First-principles data

gas-phase dissociative electron attachment e⁻ + ZnMe(OEt) → Zn(OEt)⁻ + CH3 / PBE0-D3(BJ)//ωB97X-D3(BJ) (remark: not checked against measurements) / 0 K thermochemical threshold energy: 1.50 eV
electron-induced loss of a singly charged fluorine cation from gas-phase FeF2(CO) leaving neutral FeF(CO) and 2 free electrons / ωB97M-V//ωB97X-D3(BJ) (remark: not checked against measurements) / 0 K thermochemical threshold energy: 22.44 eV
the gas-phase dissociative ionization e⁻ + WF4Cl → WF3Cl + F⁺ + 2 e⁻ / ωB97M-V//ωB97X-D3(BJ) (remark: not checked against measurements; a ground state's spin is unsure) / 0 K thermochemical threshold energy: 22.21 eV
ionizing electron–MnI(CO)2 collision producing MnI(CO) + CO⁺ + 2e in the gas phase / r2SCAN-D4//ωB97X-D3(BJ) (remark: not checked against measurements) / 0 K thermochemical threshold energy: 14.74 eV
electron-induced loss of a singly charged fluorine cation from gas-phase CHFBr2 leaving neutral CHBr2 and 2 free electrons / ωB97M-V//ωB97X-D3(BJ) / 0 K thermochemical threshold energy: 22.06 eV
gas-phase dissociative electron attachment e⁻ + SiCl2(NCMe) → SiCl(NCMe) + Cl⁻, NCMe: acetonitrile / ωB97M-V//ωB97X-D3(BJ) (remark: not checked against measurements) / 0 K thermochemical threshold energy: 0.58 eV
gas-phase dissociative electron attachment e⁻ + Ga(EtCp)Me2 → Ga(EtCp)Me⁻ (rearranged) + CH3 / B2GP-PLYP-D3(BJ)//ωB97X-D3(BJ) (remark: not checked against measurements) / 0 K thermochemical threshold energy: 1.48 eV
the gas-phase dissociative ionization e⁻ + Si(NH2) → Si⁺ + NH2 + 2 e⁻ / r2SCAN-D4//ωB97X-D3(BJ) (remark: not checked against measurements) / 0 K thermochemical threshold energy: 12.59 eV
gas-phase ion-pair dissociation e⁻ + (CF3)2C=CH2 → CF3C(CF2)CH2⁺ + F⁻ + e⁻, parent molecule: hexafluoroisobutene / PBE0-D3(BJ)//ωB97X-D3(BJ) (remark: not checked against measurements) / 0 K thermochemical threshold energy: 9.61 eV
the gas-phase ion-pair formation e⁻ + As(SH) → As⁺ + SH⁻ + e⁻ / ωB97M-V//ωB97X-D3(BJ) (remark: not checked against measurements; an atom's spin-orbit lowering may be too small) / 0 K thermochemical threshold energy: 9.85 eV
gas-phase ion-pair formation e⁻ + SiEt3 → SiEt2⁻ + C2H5⁺ + e⁻ / CCSD(T)//ωB97X-D3(BJ) (remark: not checked against measurements) / 0 K thermochemical threshold energy: 10.03 eV
gas-phase DI channel e⁻ + GeCl2 → 2e⁻ + GeCl⁺ + Cl / r2SCAN-D4//ωB97X-D3(BJ) (remark: not checked against measurements) / 0 K thermochemical threshold energy: 11.60 eV
dipolar dissociation (DD) channel e⁻ + (SiH3)2O → H⁻ + [SiH2(OSiH3)]⁺ + e⁻ (gas phase) / PBE0-D3(BJ)//ωB97X-D3(BJ) (remark: not checked against measurements) / 0 K thermochemical threshold energy: 10.33 eV
e + CuCl → Cu+ + Cl- + e (ion-pair production, gas phase) / CCSD(T)//ωB97X-D3(BJ) (remark: not checked against measurements) / 0 K thermochemical threshold energy: 7.96 eV
gas-phase dissociative electron attachment e⁻ + IrCp(CO)(py) → Ir(CO)(py)⁻ + Cp, py: pyridine / PBE0-D3(BJ)//ωB97X-D3(BJ) (remark: not checked against measurements; a ground state's spin is unsure) / 0 K thermochemical threshold energy: 2.18 eV
the gas-phase dissociative ionization e⁻ + NbO2Cl → NbOCl + O⁺ + 2 e⁻ / PBE0-D3(BJ)//ωB97X-D3(BJ) (remark: not checked against measurements) / 0 K thermochemical threshold energy: 20.35 eV
the gas-phase dissociative electron attachment e⁻ + GeMeEt → GeEt + CH3⁻ / CCSD(T)//ωB97X-D3(BJ) (remark: not checked against measurements) / 0 K thermochemical threshold energy: 2.69 eV
gas-phase dissociative ionization e⁻ + Te(iPr) → Te + iPr⁺ + 2 e⁻ / ωB97M-V//ωB97X-D3(BJ) (remark: not checked against measurements; a structure keeps a stray imaginary mode) / 0 K thermochemical threshold energy: 9.30 eV
electron-induced loss of a singly charged oxygen cation from gas-phase WOCl4 leaving neutral WCl4 and 2 free electrons / ωB97M-V//ωB97X-D3(BJ) (remark: not checked against measurements) / 0 K thermochemical threshold energy: 19.60 eV
gas-phase negative ion formation via e⁻ + CF2I2 → CF2I + I⁻ / B2GP-PLYP-D3(BJ)//ωB97X-D3(BJ) (remark: not checked against measurements) / 0 K thermochemical threshold energy: -0.95 eV
gas-phase dissociative ionization e⁻ + Ir(hfac)(C2H4)2 → Ir(C2H4)2 + hfac⁺ (rearranged) + 2 e⁻, hfac: hexafluoroacetylacetonato / ωB97M-V//ωB97X-D3(BJ) (remark: not checked against measurements) / 0 K thermochemical threshold energy: 13.98 eV
gas-phase dissociative electron attachment e⁻ + SiH2F(NsBu2) → SiH2F + NsBu2⁻ / PBE0-D3(BJ)//ωB97X-D3(BJ) (remark: not checked against measurements) / 0 K thermochemical threshold energy: 3.24 eV
gas-phase dissociative ionization e⁻ + AlH2Ph → AlH2 + Ph⁺ + 2 e⁻ / r2SCAN-D4//ωB97X-D3(BJ) (remark: not checked against measurements) / 0 K thermochemical threshold energy: 11.90 eV
electron-induced loss of a singly charged fluorine cation from gas-phase RuOF leaving neutral RuO and 2 free electrons / r2SCAN-D4//ωB97X-D3(BJ) (remark: not checked against measurements; a ground state's spin is unsure) / 0 K thermochemical threshold energy: 22.02 eV
gas-phase dissociative electron attachment e⁻ + NbO(OMe)2 → NbO(OMe)⁻ + OCH3 / ωB97M-V//ωB97X-D3(BJ) (remark: not checked against measurements; a ground state's spin is unsure) / 0 K thermochemical threshold energy: 3.79 eV
electron-induced loss of a singly charged bromine cation from gas-phase SnBr3 leaving neutral SnBr2 and 2 free electrons / PBE0-D3(BJ)//ωB97X-D3(BJ) (remark: not checked against measurements) / 0 K thermochemical threshold energy: 13.29 eV
gas-phase dissociative ionization e⁻ + HfCl4(py) → HfCl3(py)⁺ + Cl + 2 e⁻, py: pyridine / B2GP-PLYP-D3(BJ)//ωB97X-D3(BJ) (remark: not checked against measurements) / 0 K thermochemical threshold energy: 10.34 eV
gas-phase dissociative electron attachment e⁻ + EtCOMe → CH3C(O)CH2 + CH3⁻, parent molecule: 2-butanone / CCSD(T)//ωB97X-D3(BJ) (remark: not checked against measurements) / 0 K thermochemical threshold energy: 3.53 eV
electron-induced loss of a singly charged chlorine cation from gas-phase CuClBr leaving neutral CuBr and 2 free electrons / CCSD(T)//ωB97X-D3(BJ) (remark: not checked against measurements) / 0 K thermochemical threshold energy: 15.37 eV
gas-phase dissociative electron attachment e⁻ + Co(acac) → Co⁻ + acac, acac: acetylacetonato / CCSD(T)//ωB97X-D3(BJ) (remark: not checked against measurements) / 0 K thermochemical threshold energy: 3.03 eV
the gas-phase dissociative electron attachment e⁻ + GeHI2 → GeHI + I⁻ / B2GP-PLYP-D3(BJ)//ωB97X-D3(BJ) (remark: not checked against measurements) / 0 K thermochemical threshold energy: -1.43 eV
gas-phase dissociative electron attachment e⁻ + Et2O → CH3CH2OCH2CH2⁻ (as loosely held pieces) + H, parent molecule: diethyl ether / CCSD(T)//ωB97X-D3(BJ) (remark: not checked against measurements) / 0 K thermochemical threshold energy: 3.12 eV